Task: estimate the HSE06 ΔSCF on r²SCAN+rVV10 geometries result for a surface Hf atom (bonded to 6 O, and to N of the adsorbate; 1.4 Å below the adsorbate-free surface's top heavy atom) beside intact adsorbed Sn(NMe2)4 on a-HfO$_2$ (6.7 OH/nm²) (coverage 0.84 per nm²) (remark: its lab check passed, but had no case like this; one small patch, and a learned potential made the glass; at best metastable, as a reacted form is lower; a bond of the surface opens; less sure for a transition metal in a compound).
Answer: Hf 4f7/2 CLS relative to the substrate component 0.63 eV

Q: What does HSE06 ΔSCF on r²SCAN+rVV10 geometries give for a Hf atom (in C9H21HfO3; bonded to 3 O, and to 2 O of the surface) of the adsorbed product of the step O-H* + Hf(OiPr)4 → O-Hf(OiPr)3* + iPrOH on (101) surface of α-cristobalite SiO$_2$ with a single-silanol density of 4.9 nm⁻² (coverage 0.61 per nm²) (remark: not checked against measurements; the product may have lower forms; less sure for a transition metal in a compound)?
A: The core-level Hf 4f7/2 binding-energy shift (relative to Hf bonded to 4 O in gaseous Hf(OiPr)4) is 0.73 eV.